DFT results

## ordered SnTe₀.₅Se₀.₅ (Pmc2₁, No. 26), temperature: 600, bands: hse06, carriers: electrons, doping: 19
strained cells' stresses (r2SCAN+rVV10) results
longitudinal elastic constant c_l (input to AMSET): 52 GPa